r2SCAN+rVV10 run on (C2H10N2)(C4H2O4) (P-1) finished: N 2p orbital occupancy per atom = 4.0, centroid of the occupied N 2p PDOS (E_VBM = 0) = -6.78 eV
r2SCAN+rVV10 run on La8Si3Sb3 (C2) finished: Drude plasma frequency = 1.86 eV, root-mean-square Fermi velocity = 1.98 ×10⁵ m/s, λ × ρ_0 = 30.8 ×10⁻¹⁶ Ω m², minimum plasma energy ħω_p = 1.29 eV, highest plasma frequency ω_p in any direction = 2.25 eV, resistivity–mean free path product along the best axis = 22.5 ×10⁻¹⁶ Ω m²
r2SCAN+U shifted to the HSE06 gap run on RbFe3(SeO4)2(OH)6 (R-3m) finished: photon energy hν at the 1 per micron onset of direct absorption = 3.62 eV, calculated optical absorption onset relative to E_g = 0.33 eV, photon energy hν at the 10 per micron onset of direct absorption = 4.27 eV, 589 nm absorption coefficient due to k-conserving transitions = 0.00 per μm, photovoltaic efficiency limit of a 0.5 μm film from direct optical transitions = 0.9 %
r2SCAN run on TaMnSi (P-62m) finished: largest on-site spin moment (sphere-integrated) = 2.56 μB
r2SCAN+rVV10 run on EuI2 (Pbca) finished: effective mass of electrons along the crystallographic c axis = 1.1 m_e, effective mass of electrons along the crystallographic b axis = 1.2 m_e, a-axis electron effective mass = 3.1 m_e
r2SCAN run on AuSn5P4 (I4/mmm), 119Sn Mössbauer spectrum finished: average Mössbauer isomer shift (IS) referenced to CaSnO3 or SnO2 = 2.43 mm/s
HSE06 run on MgCrPaO6 (C2) finished: calculated direct gap E_g^dir = 2.30 eV, calculated band gap including spin-orbit coupling = 2.03 eV
HSE06 run on LiRhTeO6 (P-31c) finished: calculated direct gap E_g^dir = 0.54 eV
r2SCAN run on HgMnPoO6 (P312) finished: modulus of the Mn atomic spin moment with SO coupling = 2.43 μB
r2SCAN run on YbZr(PO4)2 (C2) finished: net spin moment = 0.02 μB per atom
r2SCAN run on Tl3CaCd2F9 (P-3m1) finished: average volume per atom = 17.3 Å³/atom
r2SCAN+U+rVV10 run on Rb3LiCo2Br8 (P-3m1) finished: Curie–Weiss θ = -18 K
r2SCAN run on Ba3Ga2 (Cmmm) finished: shortest Ga–Ga distance = 2.61 Å, nearest-neighbour Ba–Ga distance = 3.50 Å
r2SCAN run on Sc4Co3Au (P4/mmm) finished: site-resolved magnetic moment (Sc) = -0.25 μB
r2SCAN+U run on TiVO4 (C2) finished: magnetic polarization J = 0.17 T
r2SCAN run on CeCoCd (Cmcm) finished: R(450 nm) = 60 %, R(550 nm) = 59 %, R(633 nm) = 61 %, R(650 nm) = 60 %
r2SCAN+U run on FePO4 (I-4) finished: m_h (∥ ab) = 15 m_e
r2SCAN+rVV10 run on Cs3Tm3PuS8 (R-3m) finished: net non-4f magnetic moment = 4 μB per formula unit, non-4f contribution to the magnetisation = 0.11 T
r2SCAN run on MgNbPd6 (P4/mmm) finished: bulk modulus B = 176 GPa
HSE06 run on KAg3VSe4 (P-43m) finished: calculated VBM–CBM gap = 1.31 eV
r2SCAN+rVV10 run on Zn3In2F8 (C2/m) finished: F 2p orbital occupancy per atom = 5.7, centroid of the occupied F 2p PDOS (E_VBM = 0) = -4.99 eV
r2SCAN run on Ca2Cu4Sn3Ge (P-4m2) finished: R(450 nm) = 41 %, R(550 nm) = 44 %, R(633 nm) = 64 %, R(650 nm) = 67 %
r2SCAN run on Li2Ca2US6 (C2/m) finished: energy offset between the first and second valence bands = 0.33 eV
r2SCAN+U+rVV10 run on CuSn(NH3)2(OH)6 (P-1) finished: calculated VBM–CBM gap = 2.66 eV